DFT results

Calculations on CoNi3Si4 [P2_1/m] with r²SCAN yield a shear modulus G of 90 GPa and a Young's modulus (Y) of 233 GPa.

With r2SCAN+rVV10, we obtain for BiRu3O9 [R-3] a shear modulus G of 40 GPa and a Young's modulus (Y) of 103 GPa.

Calculations on Ga2Ti2Sn2O9 [Pbam] with r²SCAN yield a shear modulus G of 57 GPa and a Young's modulus (Y) of 145 GPa.

With r²SCAN, we obtain for Cs2Sc6Se9 [P-31m] a shear modulus G of 25 GPa and a Young's modulus (Y) of 62 GPa.

With r2SCAN+rVV10, we obtain for Ge5O(AsO4)6 [R-3c] a shear modulus G of 44 GPa and a Young's modulus (Y) of 108 GPa.

Calculations on RuTa2O6 [P4_2/mnm] with r2SCAN+U yield a shear modulus G of 86 GPa and a Young's modulus (Y) of 229 GPa.

With r²SCAN, we obtain for Ta3Ni2Si [Fd-3m] a shear modulus G of 76 GPa and a Young's modulus (Y) of 204 GPa.

With r²SCAN, we obtain for TiRhSn [F-43m] a shear modulus G of 34 GPa and a Young's modulus (Y) of 94 GPa.